crystal; system; functional; remark; result
isolated neutral Sb–Bi diatomic system; lowest-energy state found, with respect to the isolated atoms; scalar-relativistic Hartree-Fock; "not checked against measurements; lacks spin-orbit coupling, which matters here"; "interaction energy at a separation of 1.2 Å 161.0 eV; interaction energy at a separation of 1.3 Å 106.3 eV; interaction energy at a separation of 1.4 Å 71.11 eV; interaction energy at a separation of 1.5 Å 47.95 eV; interaction energy at a separation of 1.6 Å 32.39 eV; interaction energy at a separation of 1.8 Å 14.42 eV"
surface step Rh(CH2CHCH)(ads) → Rh(ads) + CH2CHCH(ads) on RhAl(110) with mixed Al/Rh termination; -; r2SCAN+rVV10//rev-vdW-DF2; the same calculation in rev-vdW-DF2 missed its lab check; activation energy (Ea) relative to the adsorbed reactant state 0.96 eV
dissociation of adsorbed CH2NH2 into adsorbed CH2NH and H on W(110); -; rev-vdW-DF2; -; "breaking N-H bond distance at the TS 1.30 angstrom; transition-state imaginary-mode wavenumber with immobile slab atoms, sign dropped 1254 cm⁻¹; total net Bader charge of the adsorbed species in the TS geometry -0.63 e; ΔE_ZPE‡ for the forward reaction -0.18 eV"
NH2/H-terminated AlN(10-10) (one NH2 on each surface Al, one H on each surface N); band of the antisymmetric N-H stretch of NH2 bonded to Al (one mode per cell) at the reacting site after the step N-H* + Hf(NEtMe)4 → N-Hf(NEtMe)3* + HNEtMe, A_cell = 0.9 nm²; r2SCAN+rVV10; the product may have lower forms; average bond length for the stretching mode 1.012 angstrom
one Co atom on free-standing monolayer 1H-WSe2 with two Se vacancies, one in each face and as close as they can be; where it lands, in a periodic sheet of 79 atoms; r2SCAN+rVV10; -; "absolute HOMO level on the vacuum scale, atom side -4.87 eV; lowest unoccupied level relative to vacuum on the atom side -4.01 eV"
Si(111), with one H on each top Si atom; "O atom (in C5H3F6O2; bonded to C, and to Si of the surface; accepting an H bond from O) of reacted hexafluoroacetylacetone (enol) (turned into C5H3F6O2 (with H from the slab, on Si)), coverage 0.87 per nm²"; HSE06 ΔSCF on r2SCAN+rVV10 geometries; "its lab check passed, but had no case like this; other products may be lower"; BE(O 1s) relative to E_vac of the surface prior to adsorption (single-line experimental calibration) 536.95 eV
fluorine-on-oxygen substitutional defect in amorphous indium-gallium-zinc oxide (In:Ga:Zn molar ratio of 1:3:6); at EF = E_CBM, against ½F2 and ½O2; DD-PBE0; "a learned potential made the glass; not checked against measurements"; site-to-site standard deviation of the formation energy in charge state +1 0.27 eV
gas-phase reaction Ni(tfac)2 → Ni(tfac) + tfac; tfac: trifluoroacetylacetonato; ωB97M-V//PBE0-D3(BJ); "not checked against measurements; spin-contaminated; a ground state's spin is unsure"; "reaction enthalpy for bond cleavage at 298 K 365.6 kJ/mol; Gibbs free energy of reaction at 298 K and 1 bar 296 kJ/mol; Gibbs free energy of reaction at 500 K and 1 bar 246 kJ/mol; Gibbs free energy of reaction at 700 K and 1 bar 196 kJ/mol"
a-InGaZnO (In:Ga:Zn = 2:2:1); O atom (bonded to 2 In and 2 Ga at 2.09 to 2.25 Å), pristine structure from quench run 7; LAK on r2SCAN geometries; "such values missed their lab check; a learned potential made the glass"; ¹⁷O quadrupole coupling C_Q (eQV_zz/h) 2.85 MHz
the aqueous equilibrium [Cu(H2O)4]⁺ + C5H8NO2⁻ ⇌ [Cu(C5H8NO2)(H2O)] + 3 H2O; ligand, in any protonation state: L-prolinate; ωB97M-V/SMD//B3LYP-D4 with no outer waters; "this method missed its lab check; the method's mean absolute error on like measurements is 8.1 log units"; "base-10 logarithm of the binding constant K at 25 °C 10.9; ΔrG° at 25 °C -62.0 kJ/mol"
hydroxylated monoclinic HfO2(-111), with 2.3 terminal OH and 2.3 bridging OH per nm²; "surface Hf atom (bonded to 7 O; 1.8 Å below the adsorbate-free surface's top heavy atom) beside reacted HCOOH (split into CHO2 (on Hf) and H (on O)), coverage 0.76 per nm²"; HSE06 ΔSCF on r2SCAN+rVV10 geometries; "its lab check passed, but had no case like this; its calibration, in a metal, may not carry over; other products may be lower; less sure for a transition metal in a compound"; BE(Hf 4f7/2) relative to E_vac of the surface prior to adsorption (single-line experimental calibration) 21.51 eV
8-formula-unit CaTiO3 perovskite supercell with 1 Sn substituted for Ti; SG P1, stress = 0; DD-PBE0 on r2SCAN+rVV10 geometries; not checked against measurements; computed bandgap 4.10 eV